1. Si, (Mn_i–Au_Si) defect complex, q = +1, S = 3/2, approximately C_3v symmetry: DFT-HSE06 (remark: may be spin-contaminated; sensitive to the k-mesh) net spin on all the Au atoms -0.26 electrons, net spin on all the Mn atoms 4.10 electrons, net spin on all the Si atoms -0.84 electrons